Computed values

Q: What does LAK on r2SCAN geometries give for an O atom (bonded to 3 In at 2.04 to 2.16 Å) in amorphous In-Ga-Zn oxide (In:Ga:Zn = 3:1:1) (defect-free, quenched sample 3) (remark: such values missed their lab check; a learned potential made the glass)?
A: The ¹⁷O quadrupole coupling constant (C_Q) is 2.72 MHz.